1. tetragonal LaSiZn (#119), neutral La vacancy defect (next to 8 Si and 4 Zn), pure-element reservoirs, 30-atom supercell: GGA-PBEsol formation energy 4.5 eV
2. cubic CaCu4In (#216), neutral Ca antisite on the In site, 24-atom supercell: r2SCAN+SOC density of states within about 0.4 eV of the Fermi level 0.359 states/eV per atom
3. trigonal yttrium fluoride (YF3) (#165), (0001) face, 3.5 Å thick film: r2SCAN+SOC electron affinity 1.8 eV
4. monoclinic C5GeSi4Sn2 (#3), neutral C vacancy defect (site 2 of 3), pure-element reservoirs, 48-atom supercell: MACE-MPA-0+D3(BJ) (machine-learned potential) formation energy 1.1 eV
5. orthorhombic CaHNSr (#74): GGA-PBEsol mean electron effective mass 0.62 electron masses
6. Sc4PdIn3 (P4/mmm), (110) surface, 7.0 Å film: HSE06 work function 3.9 eV
7. tetragonal Fe2Se2Tl (#139), (100) face, 7.2 Å thick film: HSE06 net magnetic moment 1.4 μB per atom
8. tetragonal Ni2Ti3 (#123), (110) face, 6.3 Å thick film: r²SCAN work function 3.9 eV
9. RuInI6 (C2), sheet, 1 layer: r2SCAN+D3(BJ) work function 5.7 eV
10. tetragonal Ag2AuSn (#119), Ag-site In (site 1 of 2), 1/16 substitution: r2SCAN+SOC density of states within about 0.4 eV of the Fermi level 0.321 states/eV per atom
11. mcbirneyite (copper(II) orthovanadate), Cu-site Cr (4-fold site), 1/6 substitution: GGA-PBEsol (remark: doubtful) substitution energy -2.1 eV
12. Mg2TeO5 (C2/c), Zn substituting for Mg, 1 in 12: HLE16 calculated widest gap near the Fermi level 2.824 eV, calculated gap between filled and empty levels 2.824 eV
13. AsAuCa, (11-20) film, thickness: approx. 11 Å, indexing: ordered cell, substitution: Bi for outermost As: rev-vdW-DF2 calculated band gap 0.0 eV
14. HfPd2Ag (P4/mmm): r2SCAN+SOC volume 17 Å³ per atom
15. tetragonal CuLaY2 (#123): GGA-PBEsol bulk modulus 46 GPa
16. trigonal PdScSi (#157): HSE06 density of states within about 0.4 eV of the Fermi level 0.399 states/eV per atom